Computed values

Task: estimate the DFT-r2SCAN result for Sc2ZrS3 [P63/mmc].
Answer: plasma energy 2.65 eV, RMS Fermi velocity 3.52 ×10⁵ m/s, ρ0λ product 27.2 ×10⁻¹⁶ Ω m², lowest Drude plasma frequency 1.93 eV, largest principal value of ωp 2.95 eV and product of bulk resistivity and mean free path (ρ0λ) along the optimal axis 23.6 ×10⁻¹⁶ Ω m²

Task: estimate the DFT-r2SCAN result for Sc3C2F [Immm].
Answer: stiffness coefficient c44 109 GPa, stiffness coefficient c55 82.9 GPa and stiffness coefficient c66 122 GPa